Simulation summary

Q: What does transition-state theory on r²SCAN+rVV10 give for HfCl4 adsorbed on a full inhibitor layer of acetic acid (bound by AcOH → C2H3O2* + ½ H2; 6.8 per nm²), less one molecule per cell, on clean (0001) surface of cobalt (in-plane cell area 1.47 nm², pressure of the gas 10 Pa) (remark: not checked against measurements; the inhibitors move aside, over an unknown barrier; with estimated vibrations)?
A: The log10 of the equilibrium fractional coverage by the intact molecule at 250 °C, ignoring reactions is 0.0.

Task: estimate the HSE06 on r²SCAN geometries result for an O atom (bonded to 3 In at 2.09 to 2.21 Å) in non-crystalline In–Ga–Zn oxide with [In]:[Ga]:[Zn] = 3:1:1 (no defects, quench #4) (remark: such values missed their lab check; a learned potential made the glass; the sign means little, as η is near 1).
Answer: oxygen-17 quadrupolar coupling C_Q -1.72 MHz

Q: What does HSE06 on r²SCAN geometries give for the 24 Ga atoms in low-density amorphous InGaZnO4 (5.53 g/cm³) (no defects, quench #1) (remark: such values missed their lab check; a learned potential made the glass)?
A: The absolute gallium-71 quadrupolar coupling C_Q averaged over all gallium atoms is 16.1 MHz, the mean absolute ⁷¹Ga C_Q of the 20 GaO4 sites is 15.8 MHz and the mean absolute ⁷¹Ga C_Q of the 4 GaO5 sites is 17.6 MHz.

Q: What does rev-vdW-DF2//PBE0-D3(BJ) give for the gas-phase reaction WO2Cl2 → WOCl2 + O (remark: not checked against measurements; a ground state's spin is unsure)?
A: The 298 K enthalpy of reaction is 742.7 kJ/mol.

Task: estimate the HSE06 on r²SCAN geometries result for H on N's site at the perfect basal screw dislocation in hexagonal gallium nitride (GaN) in P6_3mc (Burgers vector 1/3⟨11-20⟩, line along ⟨11-20⟩, core structure: shuffle set, in the middle of a six-membered ring, one defect per 12.7 Å of line) (remark: not checked against measurements).
Answer: stable q (core site, E_F − E_V = E_g/2) 2 e, stable q (bulk site, E_F − E_V = E_g/2) 2 e, (+2/0) transition level above the bulk valence band maximum for the defect at the dislocation core 1.81 eV and (+2/0) transition level above the bulk valence band maximum for the defect in bulk material 2.31 eV

Q: What does TASK give for N on O's site with added F near the interface of amorphous Al2O3 on amorphous InGaZnO4 (6.5 Å into the amorphous InGaZnO4 from interface 1) (remark: one site in one model; shallow levels aren't counted; includes a wider rearrangement of the stack; its depth differs with its charge)?
A: The preferred charge state for a Fermi level at the valence band top of amorphous InGaZnO4 is 4 e and the stable charge state with the Fermi level at the conduction band minimum of a-InGaZnO4 is -2 e.

Task: estimate the CCSD(T)//ωB97X-D3(BJ) result for the gas-phase dissociative electron attachment e⁻ + InMe3 → InMe2⁻ + CH3 (remark: not checked against measurements).
Answer: thermochemical threshold at 0 K 1.39 eV

Task: estimate the optB88-vdW//rev-vdW-DF2 result for the splitting of adsorbed SiH3N(CH3)2 into adsorbed SiH2N(CH3)2 and one hydrogen adatom on the silicon-terminated (210) face of TiSi (axis lengths b < c < a) (remark: the same calculation in rev-vdW-DF2 missed its lab check).
Answer: forward activation barrier from the adsorbed reactant 0.09 eV and TS energy vs. gas-phase reactant -1.51 eV

Task: estimate the r²SCAN+rVV10 result for the reaction GeH4(g) + Cl* → H* + GeH3Cl(g) (exchange with a surface group; the two bonds swap partners) at a surface Sn atom next to Ge on Cl-covered Ge(001)-2×1 (2.56 nm² cell).
Answer: bond distance of the new H-Sn bond in the product state 1.70 Å

Task: estimate the transition-state theory on r²SCAN+rVV10 result for the etch step (*N)2SiF2 + HF(g) + iPrOH(g) → (*N)SiF3 + *NH + CH3(CH(CH3)(OH))(g) (HF breaking the Si-N back bond, with iPrOH as the proton's relay; once the site has reacted with 1 HF; the site also has a dative bond to *NH2) on (0001) face of beta-Si3N4 carrying 6.0 NH2 and 6.0 NH groups per square nanometer (cell area 1.50 nm²) (remark: this method missed its lab check on barriers; a lower adsorbed state, with the proton already passed, may exist; a lower path may exist).
Answer: decadic logarithm of the barrier-crossing rate constant in s⁻¹ from the adsorbed state at 25 °C -9.9, decadic logarithm of the barrier-crossing rate constant in s⁻¹ from the adsorbed state at 250 °C -0.3 and decadic logarithm of the barrier-crossing rate constant in s⁻¹ from the adsorbed state at 600 °C 4.9

Q: What does transition-state theory on r²SCAN+rVV10 give for the reaction Ru(chd)(CO)3 → Ru(chd)(CO)2* + CO* (Ru(chd)(CO)3 = tricarbonyl(1,3-cyclohexadiene)ruthenium) at a full inhibitor layer of acetic acid (bound by AcOH → C2H3O2* + ½ H2; 7.6 per nm²), less one molecule per cell, on clean (0001) surface of ruthenium (in-plane cell area 1.57 nm², pressure of the gas 10 Pa) (remark: not checked against measurements; from a constrained structure, not a true saddle; the inhibitors move aside, over an unknown barrier; with estimated vibrations)?
A: The log10 A (s⁻¹), reaction from the adsorbed state, 250 °C is 10.2 and the log10[k(250 °C)/s⁻¹] for the adsorbed precursor state reacting is -15.8.

Task: estimate the PBEsol (partly with r²SCAN force constants) + T-matrix and Boltzmann transport result for the point defect Na_i in 4H-silicon carbide (polytype 4H, defect charge +1, defect conc. 1E20/cm3, excl. free-carrier scattering) (remark: the same calculation in r2SCAN missed its lab check on dopants that give free carriers; the defect's scattering is probably a little low; from a small supercell, whose images affect the defect strongly).
Answer: mode-averaged phonon-defect scattering rate at ν = 2 THz 0.12 ns⁻¹, mode-averaged phonon-defect scattering rate at ν = 3 THz 0.63 ns⁻¹, mode-averaged phonon-defect scattering rate at ν = 4 THz 2.1 ns⁻¹, mode-averaged phonon-defect scattering rate at ν = 6 THz 13 ns⁻¹, mode-averaged phonon-defect scattering rate at ν = 8 THz 69 ns⁻¹ and mode-averaged phonon-defect scattering rate at ν = 12 THz 140 ns⁻¹

Q: What does rev-vdW-DF2 with spin-orbit coupling give for a 60°-aligned WSe2 (bottom)/MoSe2 (top) heterobilayer with stacking order AbA-CbC (stacking listed bottom to top, anions in uppercase, strained to a common in-plane lattice constant, symmetric dual-gate doping, electronic temperature 300 K, fixed atomic positions) (remark: not checked against measurements; rough if the carriers fill a light pocket)?
A: The Fermi level relative to the valence band maximum at a hole density of 3×10¹³ cm⁻² is -110 meV, the Fermi level relative to the valence band maximum at a hole density of 1×10¹³ cm⁻² is -52 meV, the Fermi level relative to the valence band maximum at a hole density of 0.3×10¹³ cm⁻² is -1 meV, the Fermi level (CBM set to zero) when doped with 0.3×10¹³ electrons per square centimetre is -61 meV, the Fermi level (CBM set to zero) when doped with 1×10¹³ electrons per square centimetre is -26 meV and the Fermi level (CBM set to zero) when doped with 3×10¹³ electrons per square centimetre is 12 meV.

Q: What does r²SCAN on HSE06 geometries give for the (N_O + V_O) complex in α-alumina (charge +2, spin 1/2, about C1 symmetry, nucleus: O with 4 Al at 1.83 to 2.02 Å, 2.6 Å from the atom with the most spin)?
A: The ¹⁷O C_Q is 2.40 MHz and the ∫(ρ↑ − ρ↓) dV over the atom's Voronoi cell is 0.036 electrons.

Q: What does r²SCAN+rVV10 give for polar Pca2₁ ZrO2 with cation-site fractions of 6.25% Sc and 3.12% Mo (zero external stress, one Zr29Sc2MoO64 SQS supercell, one domain, index 1 for the long axis and 3 for the polar axis, pointing along P relative to fluorite)?
A: The electronic (clamped-ion) part of the piezoelectric coefficient e33 is 0.66 C/m2, the e33 − e33^(0), with e33^(0) the clamped-ion term is -2.56 C/m2 and the clamped-ion component C33 of the elastic tensor is 423 GPa.

Q: What does LC-ωPBE-D3(BJ)/SMD//B3LYP-D4 with no outer waters give for the conversion of [Ta(C3H2O4)(OH)3(H2O)] to [Ta(C3H2O4)(C3H3O4)(OH)2(H2O)] in water with uptake of C3H4O4 and release of H2O (ligand, in any protonation state: malonate) (remark: not checked against measurements, and ωB97M-V/SMD's mean absolute error on binding constants is 8.1 log units)?
A: The log10(K_eq) at T = 25 °C is -3.3.

Task: estimate the ωB97M-V//ωB97X-D3(BJ) result for the gas-phase dissociation W(NH2)2⁺ → W(NH2) + NH2⁺ (remark: not checked against measurements; a ground state's spin is unsure).
Answer: 0 K dissociation energy 8.48 eV

Q: What does harmonic transition-state theory on RPBE//rev-vdW-DF2 give for the reaction Rh(acac)3* → Rh(CH3C(O)CHC(CH2)O)(acac)2* + H* on Rh(111) precovered with 7.6 H per nm² (1.57 nm² cell, acac: acetylacetonate) (remark: may be too fast, as any rise to the separated fragments isn't counted; the reactant is unbound in this method, so this means little)?
A: The log10 of the forward rate constant in s⁻¹ at 200 °C is 6.6, the log10 of the forward rate constant in s⁻¹ at 300 °C is 7.7 and the log10 of the forward rate constant in s⁻¹ at 400 °C is 8.5.

Task: estimate the scalar-relativistic PBE0 result for an isolated pair of neutral Rb and In atoms (lowest electronic state found, head-on collision, by centre-of-mass energy) (remark: not checked against measurements).
Answer: minimum internuclear distance at a collision energy of 1 eV 2.494 Å, minimum internuclear distance at a collision energy of 3 eV 2.209 Å, minimum internuclear distance at a collision energy of 10 eV 1.849 Å, minimum internuclear distance at a collision energy of 30 eV 1.523 Å, minimum internuclear distance at a collision energy of 100 eV 1.191 Å and minimum internuclear distance at a collision energy of 300 eV 0.929 Å

Q: What does transition-state theory on rev-vdW-DF2//r²SCAN+rVV10 give for the reaction pyrrole → NC4H4* + H* (by N-H scission, opening one of the surface's Si-O bonds) on amorphous SiO2 with 4.1 OH per nm² (1.45 nm² cell, gas at 10 Pa) (remark: this method missed its lab check on sticking probabilities; one patch of a glass that a learned potential made; the adsorbed and transition states count from slightly different forms of the surface; the slab has a lower form; with estimated vibrations)?
A: The log10[k(250 °C)/s⁻¹] for the adsorbed precursor state reacting is -7.8.

Task: estimate the ωB97M-V//ωB97X-D3(BJ) result for gaseous GeMe2(OCH2CF3) (name: dimethyl(2,2,2-trifluoroethoxo)germanium) (remark: not checked against measurements).
Answer: adiabatic ionization potential 6.38 eV

Q: What does RPBE on r²SCAN+rVV10 geometries give for single Co atom on freestanding GaSe monolayer with one Se vacancy in the top Se layer (remark: the same calculation in r2SCAN+rVV10 missed its lab check)?
A: The maximum binding energy over all sites, relative to the free atom (positive = bound) is 4.38 eV, the penetration transition-state energy vs. free atom is -1.79 eV, the ΔE at the most stable site, relative to an adatom on the defect-free sheet is -2.75 eV and the transition-state energy for passing through the sheet, relative to an adatom on the pristine sheet is -0.16 eV.

Q: What does binary-encounter-Bethe (BEB) theory on Hartree-Fock orbitals with an ωB97M-V threshold give for gaseous SiMe3(NMe2) (name: (dimethylamino)trimethylsilane (DMATMS)) (remark: not checked against measurements)?
A: The total cross section for ionization by electron impact at 70 eV is 19.7 Å², the total cross section for ionization by electron impact at 100 eV is 19.1 Å², the total cross section for ionization by electron impact at 200 eV is 15.0 Å², the total cross section for ionization by electron impact at 500 eV is 8.72 Å² and the total cross section for ionization by electron impact at 1000 eV is 5.26 Å².

Task: estimate the ωB97X-D3(BJ) result for gaseous AlCl(OtBu)⁻ (singlet, anion of: (tert-butoxo)chloroaluminium).
Answer: zero-point vibrational energy 3.452 eV